Fe₄Ni₅ intermetallic, (100) surface slab, slab thickness ca. 11 Å, Miller indices {110} in the underlying cubic lattice, Co substitution at the outermost Fe positions | DFT-HSE06 | theoretical bandgap energy 0.0 eV
La2PtGa (P21/m), (010) surface, 13.0 Å film | DFT-r2SCAN | mean nearest-neighbor separation 2.850 Å | film thickness (nucleus to nucleus) 11.01 Å | minimum atomic pair distance r_min 2.629 Å